Calculated properties

| Formula | Case | Functional | Remark | Weakest principal silicon-29 hyperfine coupling [MHz] | Middle principal silicon-29 HFC value by magnitude [MHz] | Largest-magnitude principal value of the ²⁹Si hyperfine tensor [MHz] |
|---|---|---|---|---|---|---|
| elemental silicon-I | substitutional selenium paired with substitutional zinc, charge +1, spin 1/2, about Cs symmetry, nucleus: Si with 4 Si at 2.35 to 2.36 Å, 3.8 Å from the atom with the most spin, mean of 2 alike, the higher in isotropic coupling's size of 2 such | HSE | probably depends on the cell's size; the isotropic part lacks core polarization | -2.55 | -2.66 | -11.7 |